When a neutral tantalum monovacancy (VTa) in TaTi2B6 [P-31m, No. 162] (periodic cell with 54 atoms) is calculated with r2SCAN+SOC, the density of states within about 0.4 eV of the Fermi level is 0.162 states/eV per atom.